transition-state theory on rev-vdW-DF2//r²SCAN+rVV10 (no better than guessing on published processes) run on a-MoO3 (4.1 OH/nm², model of Mo native oxide) vs. a-SiO2 (4.1 OH/nm²), initial uptake of MoCl5 after the inhibitor butanethiol (100 Pa; a full layer wherever it stays), at 10 Pa precursor (remark: this method missed its lab check on sticking probabilities; first steps on ideal surfaces, not a film's selectivity; one patch of a glass that a learned potential made; the limits are for a further step that takes 1 s or no time; the slab has a lower form; this approach missed its lab check on selectivity; uptake on SiO2 may be too low; uptake on oxidised Mo is rough) finished: lower limit of log10 of the uptake rate on oxidised Mo over that on SiO2 (250 °C) = -1.5, lower limit of log10 of the uptake rate on oxidised Mo over that on SiO2 (400 °C) = -10.3, upper limit of log10 of the uptake rate on oxidised Mo over that on SiO2 (250 °C) = 1.9, upper limit of log10 of the uptake rate on oxidised Mo over that on SiO2 (400 °C) = 2.3